With r²SCAN, we obtain for an O dangling bond (backed by one Si) near the interface of SiO2 on Si0.5Ge0.5(001) strained to Si (in the amorphous SiO₂, 5.5 Å away from interface 1) (remark: one site in one model; shallow levels aren't counted; a metastable neutral radical may be missing) a stable charge state q for EF anywhere in the Si₀.₅Ge₀.₅ band gap of -1 e.